Simulation summary

1. XeF$_2$ adsorbate on dimerized Si$_{0.5}$Ge$_{0.5}$(100), 2×1 reconstruction, every dimer atom carrying exactly one H, coverage 0.82 per nm², reacted: split into Xe (unbound), F (on Si) and F (on Ge), 2 Xe-F bonds opened: ωB97M-V//r2SCAN+rVV10 (remark: not checked against measurements; one random arrangement of the alloy; other products may be lower) reactive chemisorption energy, gas-phase reference (negative = exothermic) -6.37 eV
2. a-InGaZnO (In:Ga:Zn = 3:1:2), In atom (bonded to 5 O at 1.99 to 2.24 Å), undefected host, quenched structure no. 1: r2SCAN with semicore states (remark: such values missed their lab check, which had only other elements; a learned potential made the glass) ¹¹⁵In NQCC (C_Q) -289 MHz
3. OH-terminated amorphous SiO$_2$ (4.1 OH nm⁻²), bis(ethylcyclopentadienyl)ruthenium adsorbed on a full inhibitor layer of 2,2,6,6-tetramethyl-3,5-heptanedione (enol) (bound by Hthd + OH* → C11H19O2* + H2O; 1.4 per nm²), less one molecule per cell,, simulation cell cross-section 1.45 nm²: ωB97M-V//r2SCAN+rVV10 (remark: not checked against measurements; one patch of a glass that a learned potential made; the slab has a lower form) energy of molecular adsorption, with negative values meaning bound -1.11 eV
4. amorphous In-Ga-Zn oxide (In:Ga:Zn = 1:2:1), O atom (neighbours Ga at 1.87 Å (which has 5 O), Zn at 1.97 Å (3 O), Zn at 2.04 Å (4 O), In at 2.40 Å (6 O); 2.4 Å from the defect) at an O vacancy (charge 0; the missing O was bonded to 1 Ga and 3 Zn; nearest metals Zn at 1.5 Å, Zn at 1.6 Å, Zn at 1.6 Å, Ga at 2.7 Å and In at 3.5 Å): HSE06 ΔSCF on r2SCAN geometries (remark: not checked against measurements; a learned potential made the glass) O 1s core-level binding energy shift relative to the O average in the defect-free film -0.59 eV